First-principles data

compound & space group & system & functional & result \\
\hline
trigonal Tl$_{2}$Al$_{2}$SSe$_{3}$ & P3m1 & under uniaxial strain of -1.6% in the [1-100] direction & PET-OMat-S+D3(BJ) (machine-learned potential) & cell volume per atom 25.9 Å³/atom \\
tetragonal MgZn$_{4}$S$_{5}$ & I-4 & - & r²SCAN+D4 & theoretical electronic band gap 2.97 eV \\